Simulation summary

formula & space group & case & theory & DOS within ~0.4 eV of E$_{F}$ [states/eV per atom] \\
\hline
Au$_{5}$CuBi & P4/mmm & substitutional Zn impurity at the Cu site, 1 out of 4 & r²SCAN+rVV10 & 0.341 \\